Computed values

Q: What does r2SCAN give for IrCo3 (space group Imm2) (-1.6% biaxial strain in the (001) plane)?
A: The density of electronic states g(E) within roughly 0.2 eV on either side of the Fermi level is 0.760 states/eV per atom, the average Fermi velocity is 3.455 10⁵ m/s, the near-EF spin polarization is -44.59 % and the max. atomic spin moment ms is 1.824 Bohr magnetons.

Task: estimate the MS-B86bl result for tetragonal yttrium indium arsenide YIn2As3 (space group I4/mmm).
Answer: density of electronic states g(E) within roughly 0.2 eV on either side of the Fermi level 0.372 states/eV per atom

Task: estimate the PBEsol+SOC result for rock-salt SnAs.
Answer: density of electronic states g(E) within roughly 0.2 eV on either side of the Fermi level 0.316 states/eV per atom

Task: estimate the PBEsol result for trigonal intermetallic CoAl5 (space group P-3m1).
Answer: density of electronic states g(E) within roughly 0.2 eV on either side of the Fermi level 0.458 states/eV per atom, near-EF spin polarization -15.61 % and max. atomic spin moment ms 0.614 Bohr magnetons

Task: estimate the vdW-DF-cx result for trigonal gallium bromide GaBr2 (space group P-3m1).
Answer: density of electronic states g(E) within roughly 0.2 eV on either side of the Fermi level 0.782 states/eV per atom, average Fermi velocity 3.008 10⁵ m/s and E − E(Cm) 168.8 meV/atom

Task: estimate the LDA result for hexagonal AlTi4GeC2 (space group P-6m2).
Answer: density of electronic states g(E) within roughly 0.2 eV on either side of the Fermi level 0.397 states/eV per atom

Task: estimate the r2SCAN result for rhombohedral intermetallic Ta2V3W (space group R-3m) (+2% (11-20) biaxial strain) (remark: doubtful: the average over energy may be far from the value at the Fermi level itself, and can even change the other way).
Answer: density of electronic states g(E) within roughly 0.2 eV on either side of the Fermi level 0.493 states/eV per atom

Q: What does vdW-DF2 give for orthorhombic zirconium iridium silicide ZrIr2Si (space group Cmcm) (biaxially strained by -2.25% in the (010) plane, cell otherwise fixed)?
A: The density of electronic states g(E) within roughly 0.2 eV on either side of the Fermi level is 0.546 states/eV per atom.

Task: estimate the LDA result for Ta5Nb4 (space group Fmmm).
Answer: density of electronic states g(E) within roughly 0.2 eV on either side of the Fermi level 1.422 states/eV per atom

Q: What does PBEsol give for rhombohedral CdSiN2 (space group R-3m)?
A: The density of electronic states g(E) within roughly 0.2 eV on either side of the Fermi level is 0.205 states/eV per atom and the average Fermi velocity is 2.505 10⁵ m/s.

Q: What does BLYP give for orthorhombic intermetallic Sc3Ni (space group Cmcm) (-3% (001) biaxial strain)?
A: The density of electronic states g(E) within roughly 0.2 eV on either side of the Fermi level is 1.340 states/eV per atom.

Q: What does PBEsol give for Cu2MnGeS2Te2 (space group C2)?
A: The density of electronic states g(E) within roughly 0.2 eV on either side of the Fermi level is 0.220 states/eV per atom, the near-EF spin polarization is 19.05 % and the max. atomic spin moment ms is 3.965 Bohr magnetons.

Task: estimate the r²SCAN+D3(BJ) result for ZrSeTe (space group C2/m) (-0.8% uniaxial strain along [010]).
Answer: density of electronic states g(E) within roughly 0.2 eV on either side of the Fermi level 0.096 states/eV per atom, strain-induced change in total energy 0.504 meV/atom and σ_uniaxial (tensile > 0) -0.648 GPa

Q: What does vdW-DF-cx give for monoclinic intermetallic TaTiW4 (space group C2/m)?
A: The density of electronic states g(E) within roughly 0.2 eV on either side of the Fermi level is 0.662 states/eV per atom.

Task: estimate the LDA result for an ultrathin sheet of GeSeTe (cell parameters taken from PtSeTe) (remark: doubtful: a control may not isolate what it is meant to, or may not be quite as described).
Answer: density of electronic states g(E) within roughly 0.2 eV on either side of the Fermi level 0.796 states/eV per atom

Task: estimate the PBEsol result for hexagonal intermetallic Zn3PdGa2Al3 (space group P-62m) (remark: doubtful).
Answer: density of electronic states g(E) within roughly 0.2 eV on either side of the Fermi level 0.335 states/eV per atom

Q: What does GFN1-xTB (tight binding) give for monoclinic Nb2PtS4Se2 (space group C2/m) (+2.4% (010) biaxial strain)?
A: The density of electronic states g(E) within roughly 0.2 eV on either side of the Fermi level is 0.315 states/eV per atom.

Task: estimate the HSE06 result for SrCuPb (space group P63/mmc) (on the lattice of SrCuGe).
Answer: density of electronic states g(E) within roughly 0.2 eV on either side of the Fermi level 0.339 states/eV per atom

Task: estimate the optPBE-vdW result for monoclinic VPrOSe2 (space group C2/m) (-1.5% (001) biaxial strain).
Answer: density of electronic states g(E) within roughly 0.2 eV on either side of the Fermi level 1.422 states/eV per atom, near-EF spin polarization 97.36 % and max. atomic spin moment ms 1.924 Bohr magnetons

Q: What does vdW-DF give for tetragonal intermetallic MnFeZn2 (space group I4/mmm) (P = 3 GPa)?
A: The density of electronic states g(E) within roughly 0.2 eV on either side of the Fermi level is 0.655 states/eV per atom, the average Fermi velocity is 4.006 10⁵ m/s, the near-EF spin polarization is -44.37 % and the max. atomic spin moment ms is 3.062 Bohr magnetons.

Task: estimate the PBEsol result for ScPd5Al4 (space group P4/mmm).
Answer: density of electronic states g(E) within roughly 0.2 eV on either side of the Fermi level 0.431 states/eV per atom

Q: What does PBEsol give for rhombohedral Al2Ga3PSb4 (space group R3m)?
A: The density of electronic states g(E) within roughly 0.2 eV on either side of the Fermi level is 0.040 states/eV per atom.

Q: What does optB88-vdW give for A15 AuNb3 (+1.5% strain applied along the [001] axis)?
A: The density of electronic states g(E) within roughly 0.2 eV on either side of the Fermi level is 1.468 states/eV per atom.

Task: estimate the SG4 result for orthorhombic ruthenium boride RuB (space group Immm).
Answer: density of electronic states g(E) within roughly 0.2 eV on either side of the Fermi level 0.293 states/eV per atom and average Fermi velocity 6.400 10⁵ m/s

Q: What does MGGAC give for orthorhombic cerium iron silicide CeFeSi2 (space group Cmcm)?
A: The density of electronic states g(E) within roughly 0.2 eV on either side of the Fermi level is 1.161 states/eV per atom.

Task: estimate the r2SCAN result for monoclinic hafnium zirconium titanium nitride Hf2ZrTiN4 (space group C2/m) (+1.5% (100) biaxial strain).
Answer: density of electronic states g(E) within roughly 0.2 eV on either side of the Fermi level 0.369 states/eV per atom, strain-induced change in total energy 7.407 meV/atom and ⟨σ∥⟩ (tension positive) 7.282 GPa

Task: estimate the PBEsol result for tetragonal zirconium silicide Zr2Si (space group I4/mcm).
Answer: density of electronic states g(E) within roughly 0.2 eV on either side of the Fermi level 0.511 states/eV per atom

Q: What does LDA give for Ti2TaRu (space group Ama2)?
A: The density of electronic states g(E) within roughly 0.2 eV on either side of the Fermi level is 1.120 states/eV per atom.

Q: What does vdW-DF3-opt1 give for tetragonal barium copper gallium sulfide BaCu2GaS4 (space group I-42m)?
A: The density of electronic states g(E) within roughly 0.2 eV on either side of the Fermi level is 0.448 states/eV per atom.

Task: estimate the r2SCAN result for rhombohedral intermetallic Ga3Cd2 (space group R-3m) (remark: doubtful).
Answer: density of electronic states g(E) within roughly 0.2 eV on either side of the Fermi level 0.345 states/eV per atom

Q: What does PBEsol+SOC give for hexagonal molybdenum iridium silicide MoIrSi (space group P-62m)?
A: The density of electronic states g(E) within roughly 0.2 eV on either side of the Fermi level is 0.900 states/eV per atom.

Task: estimate the r²SCAN+SOC result for WC-type TaN.
Answer: density of electronic states g(E) within roughly 0.2 eV on either side of the Fermi level 0.026 states/eV per atom